DFT results

CuCo2Sn2 (space group Pmma), -0.8% biaxial strain in the (100) plane
functional: TASK
electronic DOS in a window of about ±0.2 eV centered on the Fermi energy: 0.417 states/eV per atom
spin polarization near the Fermi level: -8.34 %
highest spin moment of any atom: 1.114 Bohr magnetons

In6GaAlN8 (space group No. 156), (0001) biaxial strain, ε = +1.2%
functional: PET-OMat-S (machine-learned potential)
strain energy: 3.482 meV atom⁻¹
mean biaxial stress (tension positive): 3.109 GPa

Ba2Pt2Pd2Sb3 (space group I-4m2)
functional: DFT-r2SCAN
cell parameter a: 4.587 Å
c-axis length: 21.91 Å
calculated density: 8.955 g/cm³
average distance from each atom to its closest neighbor: 2.851 Å

chalcopyrite silver gallium telluride
functional: rSCAN
remark: doubtful: it includes the strain energy of another functional's geometry
formation energy from the elements: -0.35 eV atom⁻¹
measured: formation enthalpy -140.2 kJ/mol, or -0.3633 eV/atom